Q: What does r2SCAN+rVV10 give for Si2Cl6 adsorbed on Ge(100)-(2×1), with one H on each dimer atom (coverage 0.78 per nm², intact)?
A: The shortest non-bonded adsorbate Si to surface H distance is 2.61 Å, the largest Δr(Si–Si) upon adsorption is 0.034 Å and the largest Si-Cl bond length change upon adsorption is 0.009 Å.